Simulation summary

compound, space group, system, theory, result
K2LaBiTe4, P2/m, -, DFT-PBEsol, lowest zone-center optical phonon frequency (negative if imaginary) 32.58 1/cm; average ε_∞ 8.367; mean long-wavelength refractive index 2.893
calcium pyrophosphate (Ca2P2O7), C2/m, -, MACE-MPA-0+D3(BJ) (machine-learned potential), isotropic shear modulus μ (Hill approximation) 44.14 GPa; E_Hill 114.3 GPa; polycrystalline Poisson's ratio ν (Hill average) 0.295; polycrystalline longitudinal elastic wave velocity v_l 7.211 km/s; aggregate shear-wave velocity V_S 3.890 km/s; Θ_D (elastic) 547.7 K
rhombohedral graphite (carbon), R-3m, under uniaxial strain of +2% in the [11-20] direction, rVV10, lowest zone-center optical phonon frequency (negative if imaginary) 859.3 1/cm
LiSr2AgP2, P-6m2, -, MACE-MPA-0 (machine-learned potential), cell volume per atom 23.0 Å³/atom